Calculated properties

formula, symmetry, system, measured, theory, result
Zr6Pd11, C2/m, interstitial H, -, r2SCAN meta-GGA, binding energy for single-H insertion 0.39 eV; V(host + one H atom) − V(host) 3.5 Å3; change in total magnetic moment of the cell on adding one H atom 0.00 Bohr magnetons
SrLa4Y5, P-6m2, (0001) surface, -, DFT (PBE), vacuum work function 2.3 eV
BaPtGe(110) surface, "P2_13, no. 198", -, -, r²SCAN+rVV10, specific surface energy 1.0 J m⁻²
rock-salt LaSe, -, -, "cohesive energy 1062 kJ/mol (extrapolated to 0 K from high temperature, Knudsen effusion mass spectrometry)", r²SCAN+rVV10, ρ_calc 6.44 g cm⁻³; decomposition energy ΔEd (compound minus competing phases) -128 meV per atom; cohesive energy 5.74 eV per atom; total DOS at the Fermi energy 0.62 per eV per atom
La3Si2, P4/mbm, (100) surface, -, DFT (PBE), vacuum work function 2.5 eV
Ba2Pt, Fm-3m, (211) surface, -, DFT (PBE), specific surface energy 0.4 J m⁻²
Cd2SCl2, "I-42d, no. 122", -, -, mBJ, computed mBJ band gap 3.48 eV
RbOH, Cmc21, -, RbOH (P21/m): density 3.203 g/cm³ (284 K), r2SCAN meta-GGA, ρ_calc 3.61 g cm⁻³; decomposition energy ΔEd (compound minus competing phases) -193 meV per atom; cohesive energy 3.37 eV per atom